Simulation summary

C$_6$H$_8$N$_2$O$_2$ (P2$_1$/c, No. 14); SOGGA; computed electronic band gap: 2.27 eV